Simulation summary

a shorted capacitor of polar (Pca21) ZrO2 (111) between Cr(111) electrodes, 6 cation planes thick, bcc Cr strained to fit the film, abrupt single-domain model, polarization counted from cubic fluorite, at the interface that the polarization points toward
functional: r2SCAN+rVV10
remark: not checked against measurements; the electrode is strained by up to 6.5%; an electrode reconstructed
areal density of contacts from the film's O to the electrode's Cr: 8.8 per nm²
shortest length of contacts from the film's O to the electrode's Cr: 1.85 Å
mean length of contacts from the film's O to the electrode's Cr: 1.95 Å
areal density of contacts from the film's Zr to the electrode's Cr: 30.6 per nm²
shortest length of contacts from the film's Zr to the electrode's Cr: 2.74 Å
mean length of contacts from the film's Zr to the electrode's Cr: 3.29 Å